Computed values

Q: What does r²SCAN+rVV10 give for C12H14Cl4CuF2N2 (P21/c)?
A: The c-axis hole mass mh,c is 1.1 m₀ and the effective hole mass parallel to b is 1.2 m₀.

Q: What does r²SCAN+rVV10 give for Ge2P2S6 (Pc)?
A: The hole effective mass at 16° from [10−1] is 1.1 m₀, the effective hole mass parallel to b is 1.7 m₀ and the hole effective mass at 21° from [101] is 4.6 m₀.

Q: What does r²SCAN+rVV10 give for Pr5C2Br9 (P21/c)?
A: The valence-band hole effective mass at an angle of 4° to c is 4.2 m₀, the effective hole mass parallel to b is 12 m₀ and the hole effective mass mh* at 4° from the (100) normal is 42 m₀.

Task: estimate the r²SCAN+rVV10 result for NpZnRbTe3 (Cmcm).
Answer: mh* (∥ a) 0.21 m₀, effective hole mass parallel to b 3.6 m₀ and c-axis hole mass mh,c 12 m₀